Relaxed structures from a DFT study of these cases:
- a Ga dangling bond (backed by three N) with added NH2 near the interface of Al2O3 on Al0.25Ga0.75N(0001)
- a Ga dangling bond (backed by three N) near the interface of Al2O3 on Al0.25Ga0.75N(0001)

They can include metastable forms and reference structures, such as a clean host or a free molecule. Learned potentials proposed many of the starting structures, and made any amorphous part.

A periodic cell (Al71Ga56H5N76O79, charge +1, net moment 1 μB), relaxed in r2SCAN:
287
Lattice="11.4785 0 0 -0.4415 11.47 0 -0.3357 -0.4538 23.5157" pbc="T T T"
N 3.482 0.885 0.018
N 5.569 3.177 0.039
N 2.521 3.998 0.126
N 10.939 4.794 0.122
N 7.833 5.494 0.068
N 0.793 10.089 0.065
N 0.346 1.681 0.201
N 8.712 2.398 0.155
N 4.703 6.288 0.207
N 6.911 8.592 0.19
N 6.526 0.162 0.321
N 1.725 7.078 0.28
N 10.03 7.843 0.332
N 3.939 9.326 0.258
N 9.105 10.921 0.336
Al 5.165 1.457 0.729
Ga 2.171 2.177 0.725
Ga 7.339 3.718 0.691
Ga 10.464 3.004 0.754
Ga 4.314 4.461 0.77
Ga 1.211 5.252 0.809
Ga 9.559 5.999 0.814
Ga 6.53 6.761 0.783
Al 3.476 7.57 0.847
Ga 2.556 10.622 0.761
Ga 10.948 11.338 0.81
Al 8.273 0.718 0.885
Ga 0.345 8.35 0.853
Ga 8.656 9.091 0.904
Al 5.655 9.835 0.864
N 5.158 1.389 2.676
N 2.139 2.164 2.702
N 10.501 2.964 2.709
N 7.384 3.721 2.692
N 4.303 4.484 2.731
N 6.51 6.792 2.74
N 3.384 7.553 2.735
N 2.538 10.663 2.723
N 8.226 0.679 2.766
N 1.226 5.297 2.762
N 9.597 6.007 2.769
N 0.381 8.3 2.796
N 8.711 9.086 2.822
N 5.647 9.887 2.752
N 10.935 11.367 2.755
Al 6.489 0.179 3.341
Al 3.429 0.927 3.334
Ga 5.625 3.188 3.321
Ga 2.535 3.97 3.342
Ga 3.854 9.358 3.344
Ga 0.352 1.694 3.353
Ga 8.721 2.471 3.356
Ga 10.936 4.74 3.38
Ga 7.817 5.496 3.36
Ga 4.739 6.277 3.351
Al 1.669 7.038 3.374
Ga 10.056 7.8 3.38
Ga 6.938 8.572 3.404
Ga 0.795 10.109 3.393
Ga 9.15 10.886 3.393
N 6.507 0.17 5.247
N 3.39 0.888 5.254
N 0.299 1.715 5.316
N 8.77 2.467 5.323
N 5.633 3.207 5.285
N 2.531 3.967 5.299
N 10.914 4.694 5.346
N 7.797 5.533 5.319
N 4.782 6.305 5.312
N 1.651 7.025 5.275
N 10.021 7.827 5.335
N 3.824 9.377 5.299
N 0.812 10.116 5.343
N 6.975 8.55 5.36
N 9.158 10.829 5.353
Ga 8.272 0.672 5.921
Ga 5.158 1.423 5.894
Ga 2.085 2.183 5.94
Al 10.492 2.948 5.949
Ga 7.403 3.724 5.92
Ga 4.306 4.498 5.887
Ga 1.209 5.244 5.946
Ga 9.592 6.014 5.917
Al 6.516 6.794 5.908
Ga 3.416 7.569 5.91
Ga 0.334 8.316 5.929
Al 8.72 9.072 5.924
Ga 5.617 9.855 5.904
Al 2.537 10.622 5.918
Ga 11.379 -0.09 5.95
N 4.258 4.485 7.834
N 6.521 6.794 7.802
N 8.74 9.079 7.827
N 2.554 10.595 7.823
N -0.066 -0.062 7.916
N 8.272 0.691 7.9
N 5.142 1.438 7.851
N 2.045 2.217 7.925
N 10.484 2.891 7.871
N 7.431 3.686 7.887
N 1.239 5.211 7.929
N 9.604 5.996 7.865
N 3.42 7.608 7.867
N 0.336 8.302 7.883
N 5.568 9.859 7.858
Ga 5.613 3.227 8.435
Ga 4.745 6.287 8.413
Ga 6.945 8.604 8.433
Ga 6.472 0.175 8.468
Ga 3.378 0.909 8.502
Al 0.322 1.677 8.538
Al 8.74 2.437 8.461
Al 2.562 3.957 8.476
Ga 10.897 4.709 8.503
Ga 7.828 5.515 8.47
Ga 1.667 7.039 8.498
Ga 10.049 7.774 8.495
Al 3.838 9.362 8.46
Ga 0.796 10.079 8.524
Ga 9.194 10.861 8.468
N 4.755 6.268 10.338
N 6.429 0.192 10.449
N 8.766 2.429 10.385
N 5.591 3.26 10.378
N 2.645 3.966 10.393
N 7.799 5.523 10.429
N 10.052 7.737 10.448
N 6.918 8.692 10.375
N 3.833 9.399 10.36
N 9.216 10.857 10.433
N 3.352 0.874 10.48
N 0.294 1.667 10.497
N 10.86 4.681 10.482
N 1.679 7.015 10.476
N 0.833 10.028 10.494
Ga 8.258 0.641 10.904
Ga 7.384 3.708 10.918
Ga 1.225 5.188 10.884
Ga 5.096 1.51 11.017
Al 4.372 4.554 10.991
Ga 6.484 6.857 10.967
Ga 3.476 7.584 10.969
Ga 8.739 9.067 10.97
Al 5.555 9.888 10.981
Ga 2.076 2.218 11.066
Al 10.464 2.919 11.053
Ga 0.33 8.24 11.135
Al 2.533 10.581 11.102
Ga -0.056 -0.196 11.174
Ga 9.53 5.994 11.181
O 7.341 3.315 12.746
O 1.173 4.987 12.716
O 6.575 7.372 12.728
O 5.283 9.953 12.734
N 8.122 0.033 12.758
O 4.751 4.755 12.757
O 3.863 7.489 12.774
O 9.049 8.96 12.813
O 4.743 1.997 12.852
O 10.411 2.977 12.878
O 2.537 10.754 12.894
O 1.874 2.413 12.995
O 8.986 6.109 13.017
O 0.225 7.863 13.038
O -0.293 10.729 12.994
H 7.195 -0.202 13.121
H 8.342 10.789 13.082
Al 5.693 3.369 13.637
Al 8.133 7.645 13.563
Al 0.527 3.571 13.672
Al 5.289 8.323 13.706
Al 8.778 2.909 13.758
Al 4 6.043 13.795
Al 0.85 6.371 13.78
Al 4.089 10.788 13.88
Al 3.325 2.153 13.984
Al 10.576 9.148 13.967
Al 1.123 11.117 14.162
O 8.724 1.292 14.564
O -0.358 5.354 14.589
O 2.418 6.163 14.648
O 5.612 0.394 14.821
O 4.165 3.507 14.846
Al 9.346 5.727 14.811
O 6.961 8.599 14.757
O 3.182 0.62 14.947
O 5.099 6.8 14.916
O 4.22 9.33 14.876
O 9.611 7.625 14.982
O 0.49 0.786 15.085
O 6.723 2.92 15.093
O 9.039 3.974 15.075
O 0.723 9.617 15.107
O 9.455 10.213 15.085
Al 10.216 0.451 15.254
O 0.872 3.358 15.401
Al 7.069 1.12 15.478
O 7.523 5.875 15.515
Al 8.004 9.563 15.868
Al 6.505 7.254 16.013
Al 7.501 4.167 16.198
Al -0.109 4.758 16.332
Al 4.549 0.756 16.374
Al 2.363 6.36 16.418
O 7.31 11.058 16.426
Al 0.567 1.95 16.567
Al 4.347 3.863 16.592
Al 4.027 9.041 16.572
O 10.298 1.332 16.744
O 2.517 8.109 16.728
O 9.748 5.71 16.809
Al 0.982 9.105 16.773
O 0.736 6.178 16.852
Al 9.649 7.488 16.927
O 7.985 8.18 16.98
O 6.167 1.361 17.063
O 3.811 2.259 17.122
O 5.929 4.431 17.226
O 5.312 7.959 17.225
O 3.261 5.114 17.281
O 10.79 8.808 17.298
O 3.97 10.673 17.308
O -0.194 3.429 17.552
O 8.494 3.722 17.671
Al 7.176 0.31 17.965
O 1.514 1.325 17.988
Al 9.62 2.409 17.96
O 1.564 9.81 18.353
Al 9.075 5.265 18.568
O 8.502 1.134 18.662
Al 3.267 2.237 18.814
O 9.72 7.129 18.861
Al 5.064 7.588 18.95
Al 10.272 9.227 18.984
Al 1.524 -0.081 19.1
Al 5.884 4.553 19.059
O 5.906 10.719 19.102
O 2.104 3.597 19.204
Al 2.92 5.226 19.249
O 8.673 10.036 19.203
Al 4.089 10.578 19.234
O -0.635 10.938 19.179
Al 0.281 3.385 19.344
O 4.641 5.924 19.295
O 3.739 8.74 19.257
O 1.68 6.568 19.351
O 3.396 0.529 19.47
O 10.574 2.073 19.478
O 4.783 3.191 19.518
O 10.64 4.858 19.488
Al 1.942 8.373 19.525
Al 9.853 0.409 19.579
O 7.522 5.135 19.574
Al -0.186 6.584 19.701
Al 7.107 9.607 19.733
O 6.494 8.015 19.807
O 0.115 8.437 19.95
O 1.578 -0.345 21.019
O 6.703 1.991 21.213
O 0.54 3.543 21.22
O 3.034 5.042 21.174
O 3.978 10.531 21.196
O 9.29 0.532 21.299
O 2.042 8.587 21.345
O 3.394 2.206 21.426
Al 5.216 2.849 21.419
O 5.781 4.676 21.413
O 8.924 3.768 21.47
Al 7.579 5.047 21.517
O 10.807 6.292 21.462
O 7.228 9.677 21.502
Al 3.173 0.378 21.557
O 8.008 6.843 21.607
O 4.813 7.557 21.594
O 10.01 9.199 21.616
Al 0.467 9.518 21.632
Al 10.581 4.468 21.727
Al 8.319 2.039 21.775
Al 2.231 3.559 21.762
Al 6.615 7.992 21.761
Al 4.458 5.811 21.858
Al 3.662 8.921 21.911
Al 9.616 7.461 22.021
Al 8.739 10.398 22.034
H 0.003 1.204 22.695
H 6.22 -0.31 22.811
H 1.354 6.645 22.775

A periodic cell (Al71Ga56H5N76O79, charge +2), relaxed in r2SCAN:
287
Lattice="11.4785 0 0 -0.4415 11.47 0 -0.3357 -0.4538 23.5157" pbc="T T T"
N 3.499 0.901 0.028
N 2.536 4.009 0.132
N 10.941 4.8 0.114
N 7.838 5.501 0.083
N 0.798 10.101 0.064
N 0.36 1.691 0.205
N 8.717 2.407 0.176
N 4.706 6.296 0.222
N 6.919 8.595 0.194
N 6.534 0.16 0.341
N 1.73 7.087 0.279
N 10.035 7.855 0.328
N 3.947 9.338 0.257
N 9.112 10.932 0.341
N 5.603 3.175 0.364
Ga 2.183 2.186 0.739
Al 5.168 1.414 0.8
Ga 10.48 3.01 0.758
Ga 7.391 3.739 0.751
Ga 4.3 4.495 0.814
Ga 1.21 5.263 0.807
Ga 9.572 6.014 0.815
Ga 6.538 6.771 0.797
Ga 2.56 10.628 0.762
Ga 10.955 11.347 0.815
Al 8.28 0.722 0.902
Al 3.478 7.587 0.853
Ga 0.35 8.361 0.852
Ga 8.664 9.101 0.908
Al 5.663 9.833 0.874
N 5.163 1.376 2.731
N 2.15 2.172 2.711
N 10.512 2.972 2.713
N 7.406 3.734 2.748
N 3.391 7.564 2.739
N 2.544 10.671 2.725
N 8.236 0.686 2.78
N 4.304 4.499 2.775
N 1.231 5.306 2.76
N 9.607 6.019 2.77
N 6.518 6.801 2.752
N 0.388 8.309 2.794
N 8.72 9.094 2.825
N 5.656 9.891 2.76
N 10.944 11.375 2.758
Ga 5.632 3.19 3.335
Al 6.505 0.173 3.366
Al 3.426 0.927 3.359
Ga 0.361 1.7 3.361
Ga 8.745 2.469 3.378
Ga 2.527 3.978 3.36
Ga 10.943 4.75 3.386
Ga 7.834 5.519 3.381
Ga 4.745 6.3 3.37
Al 1.675 7.047 3.377
Ga 10.067 7.811 3.385
Ga 6.949 8.582 3.414
Ga 3.861 9.368 3.353
Ga 0.802 10.115 3.397
Ga 9.163 10.892 3.4
N 6.519 0.175 5.265
N 3.395 0.896 5.27
N 0.308 1.724 5.32
N 8.782 2.475 5.336
N 5.642 3.216 5.297
N 2.538 3.977 5.31
N 10.923 4.705 5.348
N 7.809 5.545 5.332
N 4.791 6.316 5.324
N 1.659 7.034 5.276
N 10.03 7.837 5.338
N 3.833 9.386 5.305
N 0.821 10.125 5.345
N 6.985 8.56 5.366
N 9.169 10.838 5.357
Ga 8.285 0.678 5.93
Ga 5.167 1.429 5.902
Ga 7.413 3.733 5.929
Ga 4.314 4.508 5.896
Ga 9.607 6.026 5.927
Al 6.526 6.807 5.918
Ga 3.419 7.581 5.918
Ga 0.343 8.326 5.935
Al 8.731 9.082 5.929
Ga 5.625 9.86 5.913
Al 2.544 10.629 5.93
Ga 11.39 -0.082 5.955
Ga 2.092 2.192 5.953
Al 10.506 2.959 5.958
Ga 1.216 5.258 5.955
N 4.268 4.496 7.838
N 6.531 6.805 7.807
N 8.75 9.09 7.832
N 2.562 10.604 7.829
N -0.056 -0.052 7.919
N 8.284 0.702 7.902
N 5.152 1.448 7.857
N 2.055 2.228 7.93
N 10.497 2.903 7.873
N 7.441 3.697 7.889
N 1.248 5.223 7.933
N 9.615 6.008 7.87
N 3.428 7.619 7.87
N 0.345 8.312 7.885
N 5.579 9.868 7.866
Ga 5.624 3.239 8.438
Ga 4.753 6.299 8.416
Ga 6.956 8.614 8.439
Ga 6.485 0.185 8.467
Ga 3.386 0.919 8.508
Al 0.332 1.687 8.544
Al 8.752 2.449 8.462
Al 2.571 3.968 8.481
Ga 10.908 4.72 8.509
Ga 7.839 5.526 8.475
Ga 1.676 7.05 8.504
Ga 10.061 7.786 8.502
Al 3.846 9.372 8.467
Ga 0.805 10.089 8.531
Ga 9.204 10.872 8.469
N 4.764 6.282 10.336
N 6.436 0.204 10.444
N 8.777 2.44 10.377
N 5.603 3.272 10.376
N 2.655 3.977 10.394
N 7.81 5.535 10.429
N 6.931 8.702 10.378
N 3.845 9.408 10.362
N 9.231 10.868 10.433
N 3.361 0.885 10.48
N 0.305 1.677 10.498
N 10.871 4.691 10.484
N 1.689 7.026 10.478
N 10.062 7.751 10.451
N 0.842 10.039 10.496
Ga 8.268 0.655 10.914
Ga 7.398 3.717 10.914
Ga 1.237 5.198 10.887
Ga 5.105 1.523 11.013
Al 4.384 4.567 10.986
Ga 6.493 6.864 10.968
Ga 3.486 7.595 10.972
Ga 8.748 9.082 10.979
Al 5.569 9.899 10.984
Ga 2.086 2.229 11.065
Al 10.474 2.927 11.052
Ga 0.34 8.252 11.14
Al 2.544 10.59 11.101
Ga -0.042 -0.184 11.181
Ga 9.542 6.008 11.179
N 8.149 0.105 12.74
O 7.359 3.33 12.74
O 4.775 4.775 12.743
O 1.187 4.998 12.719
O 6.58 7.383 12.726
O 5.288 9.959 12.732
O 4.756 2.008 12.844
O 3.868 7.495 12.776
O 9.061 8.968 12.816
O 10.425 2.985 12.875
O 2.543 10.76 12.889
O 1.879 2.421 12.994
O 9.002 6.13 13.01
O 0.239 7.879 13.038
O -0.284 10.743 13
H 7.226 -0.197 13.059
H 8.379 10.872 13.052
Al 5.707 3.385 13.616
Al 8.135 7.657 13.562
Al 8.794 2.91 13.748
Al 0.539 3.581 13.669
Al 5.292 8.332 13.703
Al 4.01 6.046 13.794
Al 0.865 6.387 13.776
Al 4.096 10.795 13.868
Al 3.336 2.163 13.97
Al 10.583 9.158 13.97
Al 1.134 11.128 14.162
O 8.75 1.328 14.622
O -0.342 5.375 14.593
O 2.427 6.178 14.653
O 5.62 0.4 14.814
O 4.163 3.542 14.809
Al 9.366 5.749 14.792
O 6.965 8.612 14.754
O 3.19 0.627 14.931
O 5.106 6.808 14.917
O 4.221 9.341 14.872
O 9.634 7.641 14.984
O 0.498 0.795 15.099
O 6.724 2.933 15.079
O 9.054 3.993 15.057
O 0.733 9.633 15.114
O 9.462 10.22 15.093
Al 10.226 0.452 15.276
O 0.869 3.37 15.404
Al 7.076 1.133 15.468
O 7.549 5.904 15.48
Al 8.005 9.576 15.865
Al 6.514 7.266 16.003
Al 7.525 4.19 16.152
Al 4.564 0.756 16.344
Al -0.105 4.772 16.332
Al 2.365 6.375 16.419
O 7.313 11.069 16.429
Al 4.349 3.885 16.546
Al 0.56 1.964 16.559
Al 4.03 9.055 16.565
O 2.519 8.123 16.744
O 10.313 1.32 16.779
O 9.753 5.724 16.814
Al 0.988 9.127 16.78
O 0.745 6.179 16.874
Al 9.659 7.506 16.918
O 3.802 2.271 17.043
O 7.993 8.19 16.978
O 6.165 1.377 17.055
O 5.936 4.492 17.138
O 5.321 7.982 17.22
O 3.265 5.117 17.275
O 10.798 8.825 17.312
O 3.967 10.689 17.306
O -0.195 3.439 17.556
O 8.486 3.74 17.657
Al 7.177 0.324 17.957
O 1.533 1.337 17.991
Al 9.614 2.425 17.964
O 1.571 9.835 18.366
Al 9.078 5.285 18.558
O 8.485 1.164 18.68
Al 3.149 2.208 18.672
Al 5.898 4.629 18.931
O 9.723 7.141 18.869
Al 5.07 7.62 18.943
Al 10.269 9.239 18.995
Al 1.52 -0.075 19.129
O 5.904 10.745 19.106
O 2.104 3.6 19.193
Al 2.929 5.236 19.227
O 8.671 10.061 19.208
Al 4.086 10.601 19.225
O -0.635 10.954 19.208
Al 0.274 3.403 19.35
O 4.654 5.948 19.268
O 3.744 8.76 19.265
O 4.802 3.242 19.368
O 1.687 6.576 19.359
O 3.406 0.577 19.477
O 10.574 2.085 19.484
O 10.629 4.863 19.504
Al 1.949 8.383 19.528
Al 9.841 0.426 19.586
O 7.504 5.148 19.559
Al -0.182 6.598 19.704
Al 7.104 9.631 19.739
O 6.497 8.035 19.81
O 0.121 8.451 19.956
O 1.602 -0.315 21.033
Al 5.192 2.898 21.093
O 0.559 3.557 21.223
O 3.055 5.044 21.153
O 3.989 10.549 21.193
O 9.258 0.551 21.304
O 6.637 1.997 21.306
O 2.049 8.606 21.347
O 5.761 4.642 21.44
O 3.497 2.258 21.463
O 8.904 3.766 21.468
Al 7.564 5.046 21.514
O 10.807 6.301 21.463
O 7.226 9.687 21.511
Al 3.212 0.405 21.567
O 8.001 6.836 21.61
O 4.817 7.554 21.6
O 10.008 9.211 21.614
Al 0.476 9.535 21.634
Al 10.578 4.474 21.714
Al 8.295 2.049 21.801
Al 2.253 3.578 21.769
Al 6.617 8 21.76
Al 4.459 5.813 21.873
Al 3.671 8.933 21.906
Al 9.614 7.47 22.017
Al 8.736 10.41 22.039
H 0.021 1.215 22.698
H 6.212 -0.298 22.831
H 1.357 6.658 22.774

A periodic cell (Al71Ga56H5N76O79, charge +2), relaxed in r2SCAN:
287
Lattice="11.4785 0 0 -0.4415 11.47 0 -0.3357 -0.4538 23.5157" pbc="T T T"
N 3.486 0.884 0.025
N 5.572 3.173 0.053
N 2.523 3.996 0.128
N 10.942 4.792 0.119
N 7.835 5.491 0.075
N 0.796 10.089 0.068
N 0.35 1.68 0.203
N 8.715 2.396 0.164
N 4.705 6.287 0.207
N 6.912 8.591 0.199
N 6.53 0.162 0.333
N 1.729 7.078 0.28
N 10.034 7.841 0.334
N 3.942 9.327 0.263
N 9.107 10.92 0.345
Al 5.168 1.455 0.732
Ga 2.175 2.177 0.722
Ga 10.47 3.005 0.747
Ga 7.342 3.717 0.689
Ga 4.315 4.462 0.766
Ga 1.214 5.252 0.801
Ga 9.564 5.997 0.808
Ga 6.531 6.759 0.78
Al 3.48 7.569 0.843
Ga 0.349 8.348 0.848
Ga 2.558 10.621 0.759
Ga 10.952 11.336 0.805
Al 8.277 0.717 0.891
Ga 8.66 9.088 0.901
Al 5.658 9.835 0.867
N 5.167 1.388 2.692
N 2.147 2.166 2.705
N 10.51 2.967 2.709
N 7.391 3.724 2.699
N 4.309 4.487 2.733
N 6.515 6.793 2.742
N 3.392 7.555 2.737
N 2.546 10.665 2.728
N 8.234 0.68 2.782
N 1.234 5.3 2.76
N 9.605 6.009 2.768
N 0.389 8.302 2.795
N 8.719 9.085 2.826
N 5.655 9.892 2.765
N 10.945 11.368 2.756
Al 6.496 0.181 3.346
Al 3.433 0.928 3.33
Ga 0.361 1.697 3.343
Ga 8.733 2.48 3.343
Ga 5.631 3.195 3.312
Ga 2.54 3.973 3.335
Ga 4.745 6.28 3.347
Ga 3.858 9.357 3.337
Ga 10.946 4.746 3.37
Ga 7.827 5.501 3.352
Al 1.676 7.04 3.368
Ga 10.067 7.799 3.372
Ga 6.947 8.569 3.394
Ga 0.804 10.107 3.387
Ga 9.165 10.883 3.38
N 6.523 0.175 5.284
N 3.4 0.892 5.262
N 0.312 1.719 5.312
N 8.786 2.481 5.326
N 5.64 3.215 5.288
N 2.54 3.974 5.299
N 10.927 4.706 5.34
N 7.808 5.541 5.317
N 4.792 6.311 5.315
N 1.662 7.032 5.274
N 10.033 7.831 5.333
N 3.835 9.379 5.303
N 0.828 10.118 5.342
N 6.987 8.552 5.361
N 9.178 10.829 5.355
Ga -0.073 -0.085 5.938
Ga 8.319 0.686 5.873
Ga 5.153 1.445 5.871
Ga 2.093 2.194 5.935
Al 10.517 2.963 5.934
Ga 7.409 3.739 5.904
Ga 4.31 4.509 5.884
Ga 1.221 5.253 5.94
Ga 9.605 6.02 5.91
Al 6.525 6.796 5.906
Ga 3.422 7.57 5.907
Ga 0.344 8.319 5.925
Al 8.734 9.069 5.915
Ga 5.625 9.832 5.874
Al 2.548 10.624 5.917
N 4.269 4.49 7.835
N 6.529 6.805 7.804
N 8.749 9.076 7.824
N 2.571 10.601 7.826
N -0.04 -0.054 7.91
N 8.322 0.708 7.921
N 5.161 1.442 7.883
N 2.062 2.224 7.925
N 10.512 2.909 7.854
N 7.433 3.703 7.873
N 1.255 5.223 7.926
N 9.615 6.003 7.863
N 3.433 7.619 7.868
N 0.345 8.309 7.883
N 5.586 9.861 7.88
Ga 6.525 0.18 8.193
Al 8.768 2.497 8.419
Ga 5.627 3.251 8.44
Ga 4.752 6.295 8.414
Ga 9.248 10.83 8.443
Ga 3.372 0.91 8.509
Al 0.336 1.688 8.533
Al 2.571 3.968 8.478
Ga 10.918 4.729 8.499
Ga 7.841 5.529 8.467
Ga 1.678 7.048 8.499
Ga 10.066 7.773 8.503
Ga 6.97 8.595 8.45
Al 3.838 9.364 8.471
Ga 0.814 10.079 8.527
N 8.794 2.511 10.335
N 4.759 6.278 10.337
N 5.59 3.27 10.38
N 2.648 3.975 10.395
N 7.807 5.532 10.425
N 6.921 8.699 10.388
N 3.831 9.4 10.369
N 9.258 10.832 10.427
N 3.327 0.88 10.482
N 0.284 1.676 10.495
N 10.877 4.709 10.477
N 1.682 7.029 10.475
N 10.052 7.75 10.455
N 0.847 10.03 10.495
Ga 8.471 0.717 10.733
N 6.427 0.217 10.922
Ga 7.377 3.734 10.93
Ga 1.236 5.207 10.895
Al 4.367 4.572 10.996
Ga 6.489 6.845 10.983
Ga 3.469 7.571 10.993
Ga 8.737 9.062 11.015
Al 5.525 9.797 11.041
Ga 4.997 1.581 11.065
Ga 2.055 2.24 11.082
Al 10.49 2.965 11.057
Al 2.534 10.582 11.122
Ga -0.018 -0.193 11.196
Ga 9.538 6.006 11.196
Ga 0.33 8.245 11.154
N 7.274 0.418 12.185
H 6.944 1.235 12.69
O 7.324 3.304 12.746
O 1.175 5.003 12.722
O 6.573 7.331 12.741
O 4.746 4.764 12.753
O 3.842 7.449 12.795
O 9.024 8.951 12.832
O 5.278 9.839 12.781
H 6.737 11.065 12.788
O 4.714 2.045 12.882
O 10.398 2.991 12.87
O 2.555 10.748 12.908
O 1.859 2.432 12.996
O 8.985 6.084 13.02
O 0.212 7.863 13.045
O -0.277 10.713 12.988
Al 8.13 7.622 13.585
Al 5.667 3.413 13.67
Al 0.505 3.598 13.691
Al 8.769 2.884 13.77
Al 3.964 6.004 13.829
Al 0.834 6.376 13.802
Al 5.282 8.25 13.754
Al 4.089 10.714 13.903
Al 3.288 2.178 14.024
Al 10.551 9.154 13.976
Al 1.114 11.124 14.189
O 8.657 1.217 14.438
O -0.365 5.318 14.586
O 2.39 6.159 14.679
O 5.574 0.374 14.802
Al 9.335 5.698 14.828
O 6.945 8.554 14.774
O 4.138 3.56 14.859
O 5.09 6.747 14.934
O 4.203 9.277 14.912
O 3.134 0.645 14.973
O 9.603 7.597 14.984
O 0.436 0.786 15.052
O 6.704 2.905 15.089
O 9.033 3.938 15.088
O 0.724 9.62 15.117
O 9.456 10.186 15.107
Al 10.15 0.442 15.202
Al 7.056 1.077 15.449
O 0.88 3.345 15.407
O 7.515 5.843 15.51
Al 7.998 9.536 15.867
Al 6.502 7.22 16.04
Al 7.489 4.142 16.212
Al -0.118 4.735 16.345
Al 4.527 0.75 16.377
O 7.293 11.034 16.408
Al 0.528 1.924 16.549
Al 2.337 6.355 16.451
Al 4.334 3.874 16.614
Al 4.012 9.02 16.613
O 10.236 1.347 16.686
O 9.735 5.686 16.805
O 2.494 8.098 16.758
Al 0.971 9.111 16.785
O 0.709 6.161 16.867
Al 9.648 7.466 16.937
O 6.158 1.34 17.037
O 7.98 8.152 16.986
O 3.81 2.262 17.127
O 5.921 4.431 17.237
O 5.303 7.93 17.241
O 3.248 5.115 17.309
O 10.783 8.793 17.305
O 3.956 10.667 17.313
O -0.212 3.406 17.551
O 8.476 3.709 17.686
Al 7.164 0.292 17.949
O 1.486 1.303 17.962
Al 9.6 2.389 17.953
O 1.555 9.809 18.364
Al 9.07 5.248 18.578
O 8.489 1.11 18.655
Al 3.276 2.237 18.822
O 9.717 7.102 18.86
Al 5.06 7.577 18.97
Al 10.267 9.222 18.986
Al 1.51 -0.08 19.097
Al 5.882 4.547 19.074
O 5.895 10.711 19.097
O 2.099 3.579 19.213
O 8.666 10.021 19.211
Al 4.078 10.577 19.237
O -0.645 10.929 19.183
Al 0.273 3.359 19.342
Al 2.91 5.218 19.263
O 4.636 5.913 19.321
O 3.734 8.735 19.256
O 1.674 6.56 19.357
O 3.383 0.53 19.47
O 10.557 2.054 19.47
O 4.785 3.182 19.525
O 10.638 4.837 19.499
Al 1.934 8.367 19.527
Al 9.838 0.394 19.582
O 7.518 5.129 19.585
Al -0.189 6.571 19.702
Al 7.097 9.607 19.742
O 6.492 8.011 19.818
O 0.106 8.427 19.953
O 1.57 -0.344 21.023
O 6.699 1.977 21.228
O 0.534 3.516 21.224
O 3.025 5.034 21.181
O 3.972 10.53 21.196
O 9.284 0.526 21.304
O 2.038 8.586 21.348
O 3.398 2.201 21.436
Al 5.215 2.841 21.425
O 5.78 4.666 21.422
O 8.92 3.759 21.477
Al 7.578 5.043 21.52
O 10.805 6.283 21.463
O 7.22 9.677 21.512
Al 3.167 0.376 21.557
O 8.006 6.839 21.617
O 4.809 7.555 21.6
O 10.008 9.196 21.626
Al 0.463 9.517 21.63
Al 10.58 4.458 21.715
Al 8.318 2.032 21.779
Al 2.225 3.548 21.761
Al 6.613 7.989 21.764
Al 4.455 5.806 21.851
Al 3.658 8.92 21.911
Al 9.617 7.456 22.02
Al 8.735 10.393 22.039
H 0.009 1.203 22.697
H 6.227 -0.309 22.822
H 1.359 6.645 22.774
